DFT results

At the LDA level, hexagonal Ta₅Si₃ (space group P6₃/mcm) (remark: doubtful: it includes the strain energy of another functional's geometry) shows an energy of formation of -0.52 eV/atom. In the lab, Ta5Si3 (I4/mcm) shows a formation enthalpy of -335 kJ/mol (298 K).
According to MACE-MPA-0 (machine-learned potential), Cu₄InGa₃O₈ (space group C2/m) has an energy of formation of -1.39 eV/atom.
At the RPBE level, NiAs₂S₆ (space group P3̄1m) shows an energy of formation of 0.19 eV/atom.
At the PBEsol level, Hg2ZnTe3 (space group I-4m2) shows an energy of formation of -0.22 eV/atom.
According to PBEsol, Ge₅Si₇ (space group P3m1) has an energy of formation of 0.03 eV/atom.
At the SevenNet-l3i5 (machine-learned potential) level, Cu₂NbN₂Br (space group P6̄m2) shows an energy of formation of -0.03 eV/atom.
At the PBEsol level, Ca₂SiO₄ (space group P6₃mc) shows an energy of formation of -2.94 eV/atom. As measured, Ca2SiO4 (β, P21/c) has a formation enthalpy of -2308.5 kJ/mol (298 K).
According to r2SCAN, BaSrTi₂O₆ (space group P4/mmm) has an energy of formation of -3.47 eV/atom.
At the AM05 level, TaNiSi2 (space group Pmn21) shows an energy of formation of -0.45 eV/atom.
According to rev-vdW-DF2, Ge₂BiGaTe₅ (space group R3m) has an energy of formation of -0.14 eV/atom.
At the PBE level, HfZrGe₂O₈ (space group C2/m) (remark: doubtful: it includes the strain energy of another functional's geometry) shows an energy of formation of -2.31 eV/atom.
At the TPSS level, TiTaCN (space group P3m1) (remark: doubtful: it includes the strain energy of another functional's geometry) shows an energy of formation of -0.81 eV/atom.
According to PET-MAD-S 1.6 (machine-learned potential), Sc2InAl2N5 (space group R-3m) has an energy of formation of -1.39 eV/atom.
According to SCAN, Ga2NP (space group P3m1) (remark: doubtful: it includes the strain energy of another functional's geometry) has an energy of formation of -0.25 eV/atom.
At the PET-OMAD-S (machine-learned potential) level, LaLi (space group Pm3̄m) shows an energy of formation of 0.09 eV/atom.
According to PBE+U, AgCuFeO₂ (space group Pnma) has an energy of formation of -0.86 eV/atom.